DFT results

formula & case & theory & remark & result \\
\hline
Si(nPr)(OMe)3 adsorbed on amorphous Si2N2O with 1.7 NH2, 3.4 OH and 3.4 NH per nm² & coverage 0.85 per nm², intact & r2SCAN+rVV10 & not checked against measurements; one small patch, and a learned potential made the glass; the surface is metastable, as it has a lower form & adsorption energy (negative if bound) -0.92 eV \\
SiMe3(OH) adsorbed on fluorinated α-Al2O3(0001), with 15.3 bridging F per nm² & molecular adsorption, coverage 0.73 nm⁻² & rev-vdW-DF2//r2SCAN+rVV10 & not checked against measurements & adsorption energy (negative if bound) -0.31 eV \\
EtCpH adsorbed on Al/Co-terminated CoAl(110) & EtCpH: 1-ethylcyclopentadiene & rev-vdW-DF2 & this method missed its lab check & adsorption energy (negative if bound) -2.00 eV; formation energy (against CH4(g) and H2(g)) 5.10 eV \\
aniline adsorbed on dried amorphous SiO2, with strained, exposed Si and 1.4 free OH per nm² & molecular adsorption, coverage 0.69 nm⁻² & HSE06-D3//r2SCAN+rVV10 & the same calculation in r2SCAN+rVV10 missed its lab check; one small patch, and a learned potential made the glass; the surface is metastable, as it has a lower form & adsorption energy (negative if bound) -1.85 eV \\
MoBr$_3$ on tetragonal MoSi$_2$(112) with Si termination & - & rev-vdW-DF2 & this method missed its lab check & adsorption energy (negative if bound) -5.16 eV; formation energy (against Mo(s), HBr(g) and H2(g)) -4.28 eV \\
CF on mono-Cl-terminated Si(100)-(2×1), both dimer atoms carrying one Cl each & molecular adsorption, coverage 0.85 nm⁻² & r2SCAN+rVV10 & not checked against measurements; the gap nearly closes, so it's sensitive to the cell and method; at best metastable, as a reacted form is lower in r2SCAN+rVV10 & adsorption energy (negative if bound) -1.02 eV \\
Mo(C$_6$H$_6$)$_2$ on C$_6$H$_6$/Mo(110) at a precoverage of 1.1 C$_6$H$_6$/nm² & 1.75 nm² of surface per periodic cell & RPBE//rev-vdW-DF2 & the same calculation in rev-vdW-DF2 missed its lab check on clean surfaces & adsorption energy (negative if bound) 0.21 eV; change in adsorption energy from the clean surface (positive if weaker) 0.38 eV \\
SiMe4 adsorbed on bare monoclinic HfO2(-111) & coverage 0.76 per nm², intact & HSE06-D3//r2SCAN+rVV10 & not checked against measurements & adsorption energy (negative if bound) -0.82 eV \\
chd adsorbed on Ru(0001) & chd: 1,3-cyclohexadiene & rev-vdW-DF2 & this method missed its lab check & adsorption energy (negative if bound) -2.48 eV; formation energy (against CH4(g) and H2(g)) 4.07 eV \\
B$_2$H$_6$/fluorinated m-ZrO$_2$($\bar{1}$11) (18.0 F nm⁻²) & molecular adsorption, coverage 0.75 nm⁻² & RPBE-D3//r2SCAN+rVV10 & not checked against measurements; the surface is metastable, as it has a lower form & adsorption energy (negative if bound) -0.23 eV \\
Ta(NtBu)(NEt2)3 adsorbed on bare MgO(100) & molecular adsorption, coverage 0.57 nm⁻² & HSE06-D3//r2SCAN+rVV10 & not checked against measurements & adsorption energy (negative if bound) -1.72 eV \\
atomic Cl adsorbed on clean Co(0001) & coverage of 1.19 nm⁻² & RPBE & the same calculation in r2SCAN+rVV10 missed its lab check & adsorption energy (negative if bound) -3.25 eV; adsorption energy (against half a free Cl2 molecule) -1.96 eV \\